G0W0@ωB97X-D3(BJ)//ωB97X-D3(BJ) predicts that gaseous NH2F (name: fluoroamine) (remark: not checked against measurements) has a binding energy of occupied level 6 counted down from the HOMO, degenerate levels counted once of 27.7 eV and a binding energy of occupied level 7 counted down from the HOMO, degenerate levels counted once of 38.3 eV.